HSE06 hybrid DFT run on MgAu5Cu4 in P4/mmm, (110) surface, 9.0 Å film (remark: doubtful) finished: work function = 4.7 eV